Sr substituting for Ca in CaAuIn2 (Cmcm) (1 in 8) was studied in r²SCAN, where its cell length a equals 4.612 Å, its lattice parameter b equals 10.90 Å, its lattice constant c equals 7.599 Å, its mean distance between the dopant and its 13 nearest neighbours equals 3.441 Å and its change in average atomic volume equals 0.981 %. Within HSE12s, tetragonal MnFe₃Ni₂ (P4mm) is found to have a calculated electronic band gap of 0.00 eV. Within r²SCAN, substitutional Cu on the Au site (Cu_Au) in orthorhombic Mg₄La₂PdAu (Amm2) (1 of 4 replaced) is found to have a ΔE_sub of 1.51 eV. Within SCAN+rVV10, a neutral missing Te atom (v_Te) (site 2 of 2) in orthorhombic CdZnSeTe (I2₁2₁2₁) (supercell of 32 atoms) is found to have a calculated widest gap in the density of states around EF of 1.287 eV and a calculated highest occupied to lowest unoccupied eigenvalue gap of 1.287 eV.